Simulation summary

La4Sb3 in I-43d, (110) slab, La-terminated, with Sb beneath / r2SCAN+rVV10 / work function: 3.0 eV
In4NiPr in Cmcm, neutral missing In atom, under In-rich growth conditions, 4a site at x = 0, y = 0, z = 0 / r2SCAN / ΔE_f: 0.9 eV
BaMo4O16P2 in I-42m, missing Mo atom / r2SCAN with HSE06 band edges / unpaired-electron count n_unp at a net charge of +4: 0.00 / unpaired-electron count n_unp at a net charge of +2: 0.00 / unpaired-electron count n_unp at a net charge of +1: 1 / unpaired-electron count n_unp at a net charge of 0: 0.00 / unpaired-electron count n_unp at a net charge of -1: 1 / unpaired-electron count n_unp at a net charge of -2: 0.00
stillwellite-type BLaO5Si in P3_1, F at the O position, Wyckoff position 3a (0.55, 0.4, 0.67) / r2SCAN with HSE06 band edges (remark: further charges may be stable) / no-phonon line energy for hole trapping by the defect in charge state -1: 4.52 eV / Franck–Condon shift for hole capture at charge -1: 1.77 eV / average phonon energy ⟨ħω⟩ for hole trapping at a defect of charge -1: 62 meV / lower bound on the HR factor for hole capture at charge -1: 28.4 / ΔE_b (classical, nonradiative hole capture, q = -1): 1.07 eV / emission peak energy for radiative hole capture in charge state -1: 2.75 eV